Task: estimate the r2SCAN+U result for BaCrTeO6 (No. 5).
Answer: maximum local moment m_max 1.69 Bohr magnetons, magnetic polarization J 0.00 T and energy of the lowest non-ferromagnetic order relative to the ferromagnetic state -2 meV per magnetic atom

Q: What does r2SCAN give for NdFe4Co (No. 187) (remark: 4f moments left out)?
A: The maximum local moment m_max is 2.83 Bohr magnetons, the magnetic polarization J is 1.46 T, the absolute value of the spin polarization at EF is 53 % and the energy of the lowest non-ferromagnetic order relative to the ferromagnetic state is 103 meV per magnetic atom.

Q: What does r2SCAN give for Sr3NpO6 (No. 148) (remark: the magnetic order is undecided)?
A: The maximum local moment m_max is 1.04 Bohr magnetons, the magnetic polarization J is 0.00 T and the energy of the lowest non-ferromagnetic order relative to the ferromagnetic state is 0.0 meV per magnetic atom.

Q: What does r2SCAN give for Ce2In3Ge3 (No. 1) (remark: the magnetic order is undecided)?
A: The maximum local moment m_max is 1.06 Bohr magnetons, the magnetic polarization J is 0.00 T and the absolute value of the spin polarization at EF is 0.00 %.

Q: What does r2SCAN give for FeBe5 (No. 216)?
A: The maximum local moment m_max is 2.30 Bohr magnetons, the magnetic polarization J is 0.00 T, the absolute value of the spin polarization at EF is 0.00 % and the energy of the lowest non-ferromagnetic order relative to the ferromagnetic state is -63 meV per magnetic atom.

Q: What does r2SCAN+U give for BaCuZnF7 (No. 14)?
A: The maximum local moment m_max is 1.21 Bohr magnetons, the magnetic polarization J is 0.00 T and the energy of the lowest non-ferromagnetic order relative to the ferromagnetic state is -1 meV per magnetic atom.

Q: What does r2SCAN give for Ruddlesden–Popper Sr3V2O7 (I4/mmm) (remark: the magnetic order is undecided)?
A: The maximum local moment m_max is 0.81 Bohr magnetons, the magnetic polarization J is 0.16 T and the energy of the lowest non-ferromagnetic order relative to the ferromagnetic state is 0.0 meV per magnetic atom.

Q: What does r2SCAN give for La4CoSn (No. 12) (remark: the magnetic order is undecided)?
A: The maximum local moment m_max is 0.06 Bohr magnetons, the magnetic polarization J is 0.02 T and the absolute value of the spin polarization at EF is 4 %.

Task: estimate the r2SCAN result for Fe3Zn4 (No. 176).
Answer: maximum local moment m_max 2.76 Bohr magnetons, magnetic polarization J 1.02 T, absolute value of the spin polarization at EF 19 % and energy of the lowest non-ferromagnetic order relative to the ferromagnetic state 58 meV per magnetic atom

Task: estimate the HSE06 result for Mo4O11 (No. 62).
Answer: maximum local moment m_max 0.15 Bohr magnetons and magnetic polarization J 0.02 T

Task: estimate the r2SCAN result for MnAu4 (No. 87).
Answer: maximum local moment m_max 4.29 Bohr magnetons, magnetic polarization J 0.60 T, absolute value of the spin polarization at EF 5 % and energy of the lowest non-ferromagnetic order relative to the ferromagnetic state 21 meV per magnetic atom
As measured, it has an ordered moment of 4.15 μB (for Mn, ordered alloy) and a saturation moment per atom of 0.83 μB (macroscopic magnetization).

Task: estimate the r2SCAN+U+rVV10 result for RbMnBr3 (P63cm).
Answer: maximum local moment m_max 4.53 Bohr magnetons, magnetic polarization J 0.00 T and energy of the lowest non-ferromagnetic order relative to the ferromagnetic state -24 meV per magnetic atom
Experiment gives RbMnBr3 (CsNiCl3 type, P63/mmc) an ordered moment of 3.6 μB (for Mn, extrapolated to 0 K, neutron diffraction).

Q: What does r2SCAN give for FeOsSi2 (P21)?
A: The maximum local moment m_max is 2.00 Bohr magnetons, the magnetic polarization J is 0.47 T, the absolute value of the spin polarization at EF is 83 % and the energy of the lowest non-ferromagnetic order relative to the ferromagnetic state is 17 meV per magnetic atom.

Task: estimate the r2SCAN result for PuSbTe (No. 129).
Answer: maximum local moment m_max 4.99 Bohr magnetons, magnetic polarization J 0.00 T, absolute value of the spin polarization at EF 0.00 % and energy of the lowest non-ferromagnetic order relative to the ferromagnetic state -23 meV per magnetic atom

Q: What does r2SCANh give for CaV3O8 (No. 12) (remark: the magnetic order is undecided)?
A: The maximum local moment m_max is 0.77 Bohr magnetons, the magnetic polarization J is 0.07 T and the energy of the lowest non-ferromagnetic order relative to the ferromagnetic state is 0.0 meV per magnetic atom.

Q: What does r2SCAN+U give for CuZn2TeO6 (No. 73)?
A: The maximum local moment m_max is 0.71 Bohr magnetons, the magnetic polarization J is 0.00 T and the energy of the lowest non-ferromagnetic order relative to the ferromagnetic state is -2 meV per magnetic atom.

Task: estimate the r2SCAN result for V3Fe (No. 223).
Answer: maximum local moment m_max 1.62 Bohr magnetons, magnetic polarization J 0.00 T, absolute value of the spin polarization at EF 0.00 % and energy of the lowest non-ferromagnetic order relative to the ferromagnetic state -24 meV per magnetic atom

Task: estimate the r2SCAN result for BeHfTe (No. 129).
Answer: maximum local moment m_max 0.41 Bohr magnetons, magnetic polarization J 0.00 T, absolute value of the spin polarization at EF 0.00 % and energy of the lowest non-ferromagnetic order relative to the ferromagnetic state -5 meV per magnetic atom

Q: What does HSE06 give for MgMo2O4 (No. 227)?
A: The maximum local moment m_max is 1.58 Bohr magnetons and the magnetic polarization J is 0.00 T.

Q: What does r2SCAN+rVV10 give for Er5Al (No. 189) (remark: 4f moments left out; the magnetic order is undecided)?
A: The maximum local moment m_max is 0.10 Bohr magnetons, the magnetic polarization J is 0.05 T, the absolute value of the spin polarization at EF is 15 % and the energy of the lowest non-ferromagnetic order relative to the ferromagnetic state is 2 meV per magnetic atom.

Task: estimate the r2SCAN result for ZrNbPt6 (No. 123) (remark: the magnetic order is undecided).
Answer: maximum local moment m_max 0.22 Bohr magnetons, magnetic polarization J 0.03 T, absolute value of the spin polarization at EF 18 % and energy of the lowest non-ferromagnetic order relative to the ferromagnetic state 1 meV per magnetic atom

Task: estimate the r2SCAN result for CuCrTiSe4 (No. 74).
Answer: maximum local moment m_max 2.90 Bohr magnetons, magnetic polarization J 0.00 T, absolute value of the spin polarization at EF 0.00 % and energy of the lowest non-ferromagnetic order relative to the ferromagnetic state -8 meV per magnetic atom

Task: estimate the r2SCAN result for Ta2CoSi2 (C2/m).
Answer: maximum local moment m_max 0.61 Bohr magnetons, magnetic polarization J 0.00 T, absolute value of the spin polarization at EF 0.00 % and energy of the lowest non-ferromagnetic order relative to the ferromagnetic state -20 meV per magnetic atom

Task: estimate the r2SCAN result for AcMn2O6 (No. 162).
Answer: maximum local moment m_max 2.26 Bohr magnetons, magnetic polarization J 0.51 T, absolute value of the spin polarization at EF 100 % and energy of the lowest non-ferromagnetic order relative to the ferromagnetic state 18 meV per magnetic atom

Q: What does r2SCAN give for L12 YbPd3 (remark: the magnetic order is undecided)?
A: The maximum local moment m_max is 0.62 Bohr magnetons, the magnetic polarization J is 0.00 T, the absolute value of the spin polarization at EF is 0.00 % and the energy of the lowest non-ferromagnetic order relative to the ferromagnetic state is -2 meV per magnetic atom.

Task: estimate the r2SCAN+U result for Ba6YMn(BO3)6 (No. 2) (remark: the magnetic order is undecided).
Answer: maximum local moment m_max 3.42 Bohr magnetons, magnetic polarization J 0.11 T and energy of the lowest non-ferromagnetic order relative to the ferromagnetic state 0.0 meV per magnetic atom

Q: What does r2SCAN+U give for Mg11Mn2O13 (No. 71)?
A: The maximum local moment m_max is 4.15 Bohr magnetons, the magnetic polarization J is 0.00 T and the energy of the lowest non-ferromagnetic order relative to the ferromagnetic state is -51 meV per magnetic atom.

Task: estimate the r2SCAN result for Mg3Zr3N (No. 227) (remark: the magnetic order is undecided).
Answer: maximum local moment m_max 0.11 Bohr magnetons, magnetic polarization J 0.09 T and absolute value of the spin polarization at EF 17 %

Q: What does r2SCAN give for K3Sr3Zn (No. 44)?
A: The maximum local moment m_max is 0.15 Bohr magnetons, the magnetic polarization J is 0.00 T and the absolute value of the spin polarization at EF is 0.00 %.

Task: estimate the r2SCAN result for Ba2Ir3O8 (C2/m).
Answer: maximum local moment m_max 0.30 Bohr magnetons and magnetic polarization J 0.00 T

Q: What does r2SCAN give for GdCu6O8Cl (No. 225) (remark: the magnetic order is undecided)?
A: The maximum local moment m_max is 6.84 Bohr magnetons, the magnetic polarization J is 0.30 T, the absolute value of the spin polarization at EF is 92 % and the energy of the lowest non-ferromagnetic order relative to the ferromagnetic state is -9 meV per magnetic atom.

Task: estimate the r2SCAN+U+rVV10 result for Li7W5O16 (P1).
Answer: maximum local moment m_max 0.40 Bohr magnetons, magnetic polarization J 0.00 T and energy of the lowest non-ferromagnetic order relative to the ferromagnetic state -2 meV per magnetic atom